Computed values

1. hafnium germanate (HfGeO$_4$) in #88, ruthenium substituting for hafnium, 1 in every 4 substituted: AM05 cell spin magnetic moment 2 μ_B, maximum local spin moment 1.479 μ_B
2. HfFe2Ge in Fm-3m, neutral Fe vacancy, 32-atom cell: r2SCAN+rVV10 (remark: doubtful: the moment doesn't fit the electron count, so bands are partly filled on this k-mesh) cell spin magnetic moment 24.37 μ_B, maximum local spin moment 2.502 μ_B
3. YScTa$_2$O$_8$ in #5, nitrogen substituting for oxygen (site 4 of 4), 1 in every 16 substituted: DFT (PBEsol) cell spin magnetic moment 1 μ_B, maximum local spin moment 0.466 μ_B
4. La$_3$MnGaS$_7$ in #173, neutral interstitial hydrogen, 24 atoms per supercell: r2SCAN+rVV10 (remark: not the ground state) cell spin magnetic moment 9 μ_B, maximum local spin moment 4.196 μ_B
5. MgZnCo4S8 in F-43m, neutral Cu interstitial, 28-atom cell: r2SCAN+rVV10 (remark: doubtful) cell spin magnetic moment 0.445 μ_B, maximum local spin moment 0.257 μ_B
6. hexagonal perovskite barium nickelate, beryllium substituting for oxygen, 1 in every 18 substituted: DFT (PBEsol) cell spin magnetic moment 2 μ_B, maximum local spin moment 0.370 μ_B
7. cubic Sc2O3 in Ia-3, W substituting for Sc (site 1 of 2), 1 in 16: DFT (PBEsol) cell spin magnetic moment 3 μ_B
8. Sb$_2$Se$_2$Te in #160, rhenium substituting for antimony (next to 6 Se), 1 in every 14 substituted: DFT (LDA) cell spin magnetic moment 2 μ_B, maximum local spin moment 1.098 μ_B
9. Ba3Y2MoO9 in P-3m1, neutral O vacancy (6-fold site), 30-atom cell: TM cell spin magnetic moment 1.924 μ_B, maximum local spin moment 0.536 μ_B
10. Na3FeF6 in P21/c, Mn substituting for Fe, 1 in 4: LDA+U cell spin magnetic moment 19 μ_B, maximum local spin moment 4.229 μ_B
11. ZrCrB in P4/nmm, neutral Zr vacancy, 24-atom cell: HSE03 (remark: doubtful) cell spin magnetic moment 1.854 μ_B
12. AgZn$_2$InS$_4$ in #121, copper substituting for zinc, 1 in every 10 substituted: DFT (r2SCAN) cell spin magnetic moment 1 μ_B, maximum local spin moment 0.336 μ_B
13. SrTa$_2$V$_2$O$_{11}$ in #8, zirconium substituting for tantalum (site 2 of 2), 1 in every 4 substituted: DFT (r2SCAN) cell spin magnetic moment 1 μ_B, maximum local spin moment 0.205 μ_B
14. ferroelectric lithium tantalate, phosphorus substituting for oxygen, 1 in every 24 substituted: DFT (r2SCAN) cell spin magnetic moment 1 μ_B, maximum local spin moment 0.426 μ_B
15. K$_8$Au$_2$TeCl$_5$ in #65, two widely spaced dopants: DFT (PBEsol) cell spin magnetic moment 2 μ_B, maximum local spin moment 0.636 μ_B
16. Mo5Se8Te2, Sc substituting for Mo (site 4 of 5) in a sheet, 20% Sc: DFT (PBEsol) (remark: doubtful: the moment doesn't fit the electron count, so bands are partly filled on this k-mesh) cell spin magnetic moment 0.714 μ_B, maximum local spin moment 0.201 μ_B
17. CaPdO$_3$ in #63, nitrogen substituting for oxygen (5-fold site), 1 in every 30 substituted: DFT (PBEsol) cell spin magnetic moment 1 μ_B, maximum local spin moment 0.592 μ_B
18. Ca2SnO4 in Pbam, Rh substituting for Ca, 1 in 8: DFT (PBEsol) cell spin magnetic moment 3 μ_B, maximum local spin moment 2.085 μ_B
19. chalcopyrite silver aluminium sulfide in #122, mercury substituting for aluminum, 1 in every 8 substituted: DFT (PBEsol) (remark: doubtful: the moment doesn't fit the electron count, so bands are partly filled on this k-mesh) cell spin magnetic moment 0.532 μ_B, maximum local spin moment 0.036 μ_B
20. KCuS in #62, cadmium substituting for copper, 1 in every 8 substituted: DFT (PBEsol) cell spin magnetic moment 0.934 μ_B, maximum local spin moment 0.133 μ_B
21. alpha-gallium(III) oxide, selenium substituting for gallium, 1 in every 16 substituted: DFT (PBEsol) cell spin magnetic moment 1 μ_B, maximum local spin moment 0.309 μ_B
22. YHfCoAs$_2$ in #186, neutral arsenic on the cobalt site, 30 atoms per supercell: DFT (r2SCAN) (remark: doubtful: the moment doesn't fit the electron count, so bands are partly filled on this k-mesh) cell spin magnetic moment 1.339 μ_B, maximum local spin moment 0.648 μ_B
23. BaLaFeNbO$_6$ in #82, sulfur substituting for oxygen (6-fold site), 1 in every 24 substituted: HSEsol cell spin magnetic moment 16 μ_B, maximum local spin moment 3.590 μ_B
24. Ag$_2$HgSnS$_4$ in #31, vanadium substituting for tin, 1 in every 4 substituted: DFT (r2SCAN) cell spin magnetic moment 1 μ_B, maximum local spin moment 0.990 μ_B
25. In2Ga2SeTe3 in P3m1, Cd substituting for In (site 1 of 2), 1 in 8: rev-vdW-DF2 (remark: doubtful: the moment doesn't fit the electron count, so bands are partly filled on this k-mesh) cell spin magnetic moment 0.679 μ_B, maximum local spin moment 0.034 μ_B
26. D019 Fe$_3$Ge in #194, cobalt substituting for germanium, 1 in every 6 substituted: DFT (PBEsol) (remark: doubtful) cell spin magnetic moment 35.68 μ_B
27. shortite Na$_2$Ca$_2$C$_3$O$_9$, boron substituting for carbon (site 1 of 2), 1 in every 6 substituted: DD-RSH-CAM cell spin magnetic moment 1 μ_B, maximum local spin moment 0.470 μ_B
28. Pb$_4$F$_7$I in #63, neutral vacancy on the lead sublattice (4-fold site), 24 atoms per supercell: DFT (PBEsol) (remark: doubtful: the moment doesn't fit the electron count, so bands are partly filled on this k-mesh) cell spin magnetic moment 1.125 μ_B, maximum local spin moment 0.393 μ_B
29. triclinic La$_2$W$_2$O$_9$, cadmium substituting for lanthanum (site 2 of 2), 1 in every 4 substituted: TPSS cell spin magnetic moment 0.999 μ_B, maximum local spin moment 0.402 μ_B
30. cation-ordered rocksalt lithium orthoniobate, yttrium substituting for niobium, 1 in every 4 substituted: DFT (r2SCAN) cell spin magnetic moment 2 μ_B, maximum local spin moment 0.490 μ_B
31. Zn$_3$Mo$_2$O$_9$ in #11, bismuth substituting for zinc (site 2 of 3), 1 in every 6 substituted: DFT (PBEsol) cell spin magnetic moment 1 μ_B
32. fluorite calcium fluoride, palladium substituting for calcium, 1 in every 8 substituted: DFT (PBEsol) cell spin magnetic moment 2 μ_B, maximum local spin moment 1.444 μ_B